| crystal | symmetry | case | method | result |
|---|---|---|---|---|
| Ga₂MoO₆ | No. 60 | - | r²SCAN | density 6.01 g/cm³; energy above competing phases 55 meV/atom; cohesive energy 5.18 eV/atom |
| Ce2CoSe4 | Pc | - | r²SCAN | lead of the best altermagnetic order over the best other -1.2 meV per magnetic atom |
| Pr2Cd3Sb4 | P3m1 | - | r2SCAN+rVV10 | formation energy -0.66 eV per atom |
| AlMnTa(112) surface | No. 63 | - | r²SCAN | surface energy 2.52 J/m² |
| Bi₃Fe | No. 62 | - | r2SCAN+rVV10 | largest atomic moment 2.50 μB; magnetisation 0.00 T; size of the spin polarisation at Fermi level 0.00 %; lead of parallel spins over the best other order -10 meV per magnetic atom |
| CrFeGe | Pbcm | - | r²SCAN | density 7.29 g/cm³; energy above competing phases 81 meV/atom; cohesive energy 3.97 eV/atom; states at Fermi level 0.35 per eV per atom |
| cubic perovskite BaCrO₃ | No. 221 | - | r²SCAN | shear modulus 110 GPa; Young's modulus 274 GPa |
| Fe₃Lu₂Mo | No. 166 | - | GGA-PBEsol | net magnetic moment 0.00 μB per atom |
| NaO₄SiYb | No. 62 | - | r²SCAN | energy to give off solid SiO2 0.99 eV per formula unit of SiO₂ |
| Ba3Zr2S7 | P42/mnm | - | DD-r2SCANH with spin-orbit coupling | excess of the least direct gap over the band gap by DD-r2SCANH 0.06 eV |
| Cs₄SiTe₄(100) surface | No. 218 | - | r²SCAN | surface energy 0.17 J/m² |
| Fe₆SbSn | No. 187 | double counting: fixed, bands: r2scan, kelvin: 600 | r2SCAN+DMFT at 600 K with a fixed double counting, paramagnetic | paramagnet's gap by DMFT 0.0 eV; paramagnet's largest lasting local moment along one axis by DMFT 1.81 μB; largest instantaneous local moment along one axis by DMFT 2.35 μB |
| MgO₆PtSr₃ | No. 167 | - | HSE | calculated least direct gap 4.50 eV |
| AlMn₂Nb | No. 225 | - | r²SCAN | density 6.34 g/cm³; energy above competing phases -6 meV/atom; cohesive energy 4.35 eV/atom; states at Fermi level 0.73 per eV per atom |
| Ca₆CoPd₈Si₃(201̄) surface | No. 12 | spin-unpolarized | GGA-PBEsol | surface energy 1.19 J/m² |
| Sr2LaAlO5 | P21/c | - | r²SCAN | formation energy -3.32 eV per atom |